First-principles data

When a gain peak (mostly the Si-H stretch of SiH bonded to three Si; the 3rd highest in wavenumber of 3 such) in the infrared difference spectrum (after less before, reacting groups only, field normal to the surface, 20 cm-1 line width) of the step Si-H* + Ir(acac)3 → Si-Ir(acac)2* + Hacac on dimerized Si(100) slab (2×1 reconstruction, one terminal H per dimer atom) (1.2 nm² cell) is calculated with r2SCAN+rVV10 (remark: the product may have lower forms), the band position (harmonic approximation) is 2129 cm⁻¹.
When Ag on Hf's site in HfZrO4 in Pc (net spin 1 μB at charge -2 and 0 μB at charge -3) is calculated with HSE06 (remark: the host also self-traps holes; such energies were too low in their lab check), the E_em^vert (h⁺ capture, initial q = -3) is 1.73 eV and the vertical absorption energy for exciting a valence band electron to the defect at charge -2 is 3.87 eV.
We ran r2SCAN on an In atom (bonded to 6 O; 2.62 Å from the defect) at interstitial H (charge -1; as a hydroxyl; nearest metals In at 2.5 Å, In at 2.6 Å, In at 2.8 Å, In at 2.9 Å and In at 3.0 Å) in In2O3 with an amorphous structure (remark: such values missed their lab check, which had only other elements; a learned potential made the glass; it may ionize in a larger cell; metals trap two of the electrons, and in HSE06 such forms are almost never as stable as charge +1; includes a lasting rearrangement of the glass) and found that its indium-115 quadrupolar coupling C_Q is 146 MHz and its EFG asymmetry parameter η is 0.35.
We ran r2SCAN on HSE06 geometries on Co on Ge's site in diamond-cubic Ge in Fd-3m (at the measured lattice, charge 0, spin 1/2, about C3v symmetry, nucleus: Ge with 4 Ge at 2.44 to 2.46 Å, 3.99 Å from the atom with the most spin, mean of 3 alike) (remark: may be spin-contaminated) and found that its N↑ − N↓ in the atom's Voronoi cell is 0.002 electrons.
When the etch step (*N)SiF3 + HF(g) → *NH + SiF4(g) (HF breaking the last Si-N back bond; once the site has reacted with 2 HF) on a-Si3N4 (NH2 areal density = 4.3 nm⁻², NH areal density = 4.3 nm⁻²) (at the Si that starts bonded to F at 1.57, F at 1.58, F at 1.59 and N at 1.68 Å, whose 1.68 Å bond breaks, 1.16 nm² cell) is calculated with HSE06-D3(BJ)//r2SCAN+rVV10 (remark: not checked against measurements; one patch of a glass that a learned potential made; one site of one small amorphous model; the reference surface relaxed to a lower form; the surface is metastable, as it has a lower form), the ΔE_ads prior to reaction (< 0 when bound) is -0.76 eV.
We ran r2SCAN+rVV10 on F-covered α-quartz SiO2(0001) (9.7 F nm⁻²) with 2.8 HF nm⁻² adsorbed (1.44 nm² cell) (remark: a rebuilt layer, which a real surface needn't reach; from a provisional projection) and found that its mean ICOHP in the unmodified structure for the back bonds to Si that remain intact when surface O binds 1 added H and is lifted is -9.05 eV and its ICOHP on the modified surface averaged over the intact backbonds to Si neighbors of a raised surface O bearing 1 added H is -9.62 eV.
When the Mo self-interstitial in MoSi2 (moly disilicide) in I4/mmm is calculated with PBEsol + transition-state theory with r2SCAN vibrations (remark: the same calculation in r2SCAN missed its lab check on diffusion in compounds; its lowest form is Mo on Si's site plus Si interstitial; a lower path may exist), the log10 of the defect diffusivity in the basal plane in cm²/s at 300 °C is -11.5.
When H2 on the (111) face of fluorinated bixbyite Y2O3 with 3.1 bridging F/nm² (coverage 0.52 per nm², intact) is calculated with r2SCAN+rVV10 (remark: not checked against measurements), the adsorption energy (negative if bound) is -0.16 eV.
We ran harmonic transition-state theory on rev-vdW-DF2 on the reaction Ni(Me-amd)2* + H* → Ni(Me-amd)* + HMe-amd* on Ni/Si-terminated NiSi(111) precovered with 2.6 H per nm² (1.54 nm² cell, HMe-amd: N,N'-dimethylacetamidine, Me-amd: N,N'-dimethylacetamidinate) (remark: this method missed its lab check on clean surfaces' barriers; the layer rearranges into a higher form than its reference, and a lower one may exist; may be too fast, as any rise to the separated fragments isn't counted) and found that its log10 of the forward rate constant in s⁻¹ at 200 °C, per site at unit coverages is 1.8, its log10 of the forward rate constant in s⁻¹ at 300 °C, per site at unit coverages is 3.8 and its log10 of the forward rate constant in s⁻¹ at 400 °C, per site at unit coverages is 5.2.
When the reaction AlMe2Cl → AlMeCl* + Me* (dissociative adsorption) on monoclinic HfO2(-111), bare (1.31 nm² cell) is calculated with HSE06-D3(BJ)//r2SCAN+rVV10 (remark: not checked against measurements; other bonds change too), the ΔE from reactants at infinite separation to product is -2.48 eV.
When gaseous AlBrI (name: bromoiodoaluminium) is calculated with G0W0@ωB97X-D3(BJ)//ωB97X-D3(BJ) (remark: not checked against measurements), the ionisation energy of occupied level 1, counted from the highest, degenerate levels grouped is 8.5 eV, the ionisation energy of occupied level 2, counted from the highest, degenerate levels grouped is 10.2 eV, the ionisation energy of occupied level 3, counted from the highest, degenerate levels grouped is 10.4 eV, the ionisation energy of occupied level 4, counted from the highest, degenerate levels grouped is 11.3 eV, the ionisation energy of occupied level 5, counted from the highest, degenerate levels grouped is 11.5 eV and the ionisation energy of occupied level 6, counted from the highest, degenerate levels grouped is 11.7 eV.
We ran r2SCAN on diffusion of the pair of substitutional C and a vacancy on N sites along the Σ5 (310)[001] symmetric tilt grain boundary in rock-salt TiN (remark: not checked against measurements) and found that its point-defect segregation energy from bulk TiN (negative if exothermic) is -0.51 eV.
When a Si vacancy complexed with the H interstitial in zinc-blende SiGe (an ordered alloy, net spin 2 μB at charge -1 and 1 μB at charge -2) is calculated with HISS (remark: the spin is unsure; from an extrapolated curve; such barriers missed their lab check, and real ones can be far lower), the classical barrier to electron trapping by the defect in charge state -1, from configuration-coordinate curves is 0.00 eV and the hole capture barrier E_b (classical, CCD, initial charge state q = -2) is 1.45 eV.
When a C atom (in C4H10AlO4; bonded to 3 H and O) of the adsorbed product of the step O-AlMe(OiPr)* + O3 → O-Al(OiPr)(OOOMe)* (earlier: AlMe2(OiPr) monomer binds at O-H and loses Me as CH4) on hydroxylated α-Al2O3(0001) surface with 15.3 bridging OH groups per nm² (coverage 0.73 per nm²) is calculated with HSE06 ΔSCF on r2SCAN+rVV10 geometries (remark: its lab check passed, but had no case like this; the product may have lower forms), the C 1s core-level binding energy (CLBE, from the surface's pre-adsorption vacuum level, aligned to one measured peak) is 291.01 eV.
When a 3-atom Sn cluster on Mo(110), with half a layer of O in threefold hollows (2×1) (lowest form found, unreacted with the surface) is calculated with PBEsol (remark: the same calculation in r2SCAN+rVV10 missed its lab check), the energy released per atom when isolated adatoms aggregate into the cluster (positive if exothermic) is 0.00 eV and the dissociation energy for loss of one atom as an isolated adatom is -0.04 eV.
We ran r2SCAN-D4//ωB97X-D3(BJ) on the gas-phase dissociative ionization e⁻ + CrCp(CO)(NO) → CrCp(NO) + CO⁺ + 2 e⁻ (remark: not checked against measurements; a ground state's spin is unsure) and found that its reaction threshold energy from thermochemistry at 0 K is 15.55 eV.
We ran DD-RSH-CAM on a Li substitutional on In in InAl3As4 in P-43m (an ordered alloy) (remark: not converged with the cell's size; may be too deep) and found that its zero-phonon line energy E_ZPL for capture of an electron by the defect with charge -1 is 1.62 eV, its d_FC (electron capture, initial charge state -1) is 0.35 eV, its mean phonon energy E_ph for capture of an electron by the -1 charge state is 33 meV, its lower bound on the Huang–Rhys factor S for electron capture in charge state -1 is 10.6, its configuration-coordinate crossing-point barrier for electron capture by the -1 charge state is 1.17 eV and its free-to-bound emission peak (radiative electron capture, initial q = -1) is 1.27 eV.
When CoCp(CO)2 adsorbed on Si-terminated CoSi2(111) precovered with 8.1 H per nm² (1.49 nm² cell) is calculated with rev-vdW-DF2 (remark: the layer has a lower arrangement that the search missed), the shortest Co-Si distance (adsorbate Co, surface Si) is 2.36 Å, the d_min(Co_ads-Co_surf) is 2.67 Å, the shortest C-Si distance (adsorbate C, surface Si) is 1.95 Å, the maximum C–C bond distance in the adsorbate is 1.50 Å, the maximum Co-C bond length within the adsorbate is 2.20 Å and the maximum C-O bond length within the adsorbate is 1.17 Å.
We ran r2SCAN ΔSCF on HSE06 geometries on an O atom (bonded to 1 H at 0.98 Å and 2 Ge at 1.89 to 2.04 Å; bonded to the added H; 0.5 Å into the amorphous GeO2 from the interface) at interstitial H (charge +1; 0.1 Å into the amorphous GeO2 from the interface) in a stack of GeO2-covered Ge(001) (remark: atoms' shifts narrowly missed their lab check; one small model of the interface) and found that its ΔE_B(O 1s) referenced to the average line position inside the a-GeO2 layer without the defect is 1.65 eV.
We ran r2SCAN+rVV10 on Zn-substituted polar orthorhombic ZrO2 with Zn on 3.12% of cation sites and 1.56% of the O sites vacant to compensate it (clamped to the polar phase's (111) plane at +2% biaxial strain, in its own lowest orientation, one quasi-random Zr31ZnO63 cell) and found that its volume/cation is 34.70 Å3 and its mean in-plane stress (tensile positive) is 6.2 GPa.
When the gas-phase protolysis MoI4 + (CH3)2NNH2 → Mo(CH3N(CH3)NH)I3 + HI is calculated with ωB97X-D3(BJ), the change in entropy from reactants to products at 298 K and 1 bar is -13.8 J/(mol K) and the zero-point vibrational energy contribution to the heat of reaction is -13.8 kJ mol⁻¹.
We ran HSE06 on an O atom (bonded to 2 Si at 1.65 Å with an angle of 143°; 1.7 Å from the defect's centre; at the interface) at a Si dangling bond (backed by two Si and one O) (charge 0; spin moment 1 μB; 0.6 Å into the Si from the interface) in a stack of HfSiO4-covered Si(001) (remark: one small model of the interface) and found that its q_O (IAO, ground state) is -0.89 e.
When Si2H6 on O-precovered (13.4 O/nm²) Ru/Si-terminated CsCl-type RuSi(110) (0.97 nm² cell) is calculated with r2SCAN+rVV10//rev-vdW-DF2 (remark: the same calculation in rev-vdW-DF2 missed its lab check on clean surfaces; the surface itself rearranges; it may split as it lands; an adsorbate has partly split; the layer has a lower arrangement that the search missed; may include a further rebuilding of the surface; it binds differently on the clean surface), the adsorption energy penalty vs. the clean surface (positive = weaker binding) is 2.72 eV.
We ran r2SCAN on intergranular copper diffusion along the Σ3(111)[1-10] symmetrical tilt boundary in fcc rhodium (remark: this method missed its lab check) and found that its segregation energy from the energetically most favorable site in bulk rhodium (negative if exothermic) is -0.10 eV.